With DFT-PBEsol, we obtain for TaNb2AsO10 (P4mm) a volume of 17.5 Å³ per atom.
With SevenNet-l3i5 (machine-learned potential), we obtain for a two-dimensional crystal of WSeTe (strained +0.8% along both in-plane axes) (remark: without LO-TO splitting) a top optical phonon of 267 cm⁻¹.
With MACE-MPA-0 (machine-learned potential), we obtain for NbV (Cmmm, #65) (biaxially strained by +2.4% in the (010) plane, cell otherwise fixed) an energy relative to the unstrained cell of 18.64 meV/atom and a mean in-plane stress, positive in tension of 7.143 GPa.
Calculations on SiO2 (I41/amd) with DFT-PBE (remark: doubtful) yield an energy relative to the Cm structure of 229.9 meV/atom.
Calculations on HgSO4 (F-43m, #216) (under 8 GPa pressure) with DFT-PBEsol yield a hole mass (harmonic mean over directions) of 4.211 m_e.
Calculations on AuHgPb8 (C222, #21) (+3% (010) biaxial strain) with MACE-MPA-0 (machine-learned potential) yield a volume of 31.7 Å³ per atom.
With AM05, we obtain for VTaSi2 (Pmm2) a density of states within about 0.2 eV of the Fermi level of 0.503 states/eV per atom and a mean Fermi velocity of 4.357 10⁵ m/s.
Calculations on Na2FeVF7 (Ima2) with PBE+U yield a largest spin moment on one atom of 3.780 μB.
With PBEsol+U, we obtain for MgZnO2 (C2/m, #12) a volume of 9.2 Å³ per atom.
Calculations on 1T-HfSe2 (P-3m1, #164) (biaxially strained by +1% in the (0001) plane, cell otherwise fixed) with PBE+D3(BJ) yield a mean distance to the nearest neighbour of 2.677 Å, a shortest distance from Hf to its first shell of neighbours of 2.677 Å and a longest distance from Hf to its first shell of neighbours of 2.677 Å.
Calculations on CuPt-ordered Ga2AsSb (R3m, #160) with PBE+D3 yield a lowest optical phonon at the zone centre (negative if imaginary) of 38.70 cm⁻¹.
Calculations on Eu3Al2As4 (C2/c, #15) with PBE+U yield a largest spin moment on one atom of 6.740 μB.